Simulation summary

formula & case & theory & remark & (-1/-2) charge transition level above the VBM of amorphous Al2O3 [eV] \\
\hline
near-interfacial V_O in an amorphous Al2O3/SiO2 bilayer, both layers amorphous & at a depth of 2.6 Å in amorphous Al2O3 from interface 1, 3-fold coordinated by Al & HISS & one site in one model; a metastable level in HSE06; the glass itself may hold the carrier; not converged with the cell's size; the same calculation in HSE06 missed its lab check & 5.84 \\